r²SCAN predicts that Aurivillius-phase SrBi2Ta2O9 (Cmc21) (partner: Ag(001), face: (1 0 0)) has an adhesion work on the Ag(001) surface (r2SCAN meta-GGA) of 0.50 J/m^2.

r²SCAN predicts that Zn3SeS2 (Cc) has an adhesion work on the Ag(001) surface (r2SCAN meta-GGA) of 0.39 J/m^2, a r²SCAN-calculated excess energy per unit area of the interface with Ag(001) of 1.08 J/m^2 and an adhesion-to-cohesion ratio for contact with silver (001) at the r²SCAN level of 0.19.

r²SCAN predicts that BaSb2O6 (P-31m) has an adhesion work on the Ag(001) surface (r2SCAN meta-GGA) of 0.35 J/m^2.

r²SCAN gives ZnIn2SnO6 (R3) an adhesion work on the Ag(001) surface (r2SCAN meta-GGA) of 0.81 J/m^2.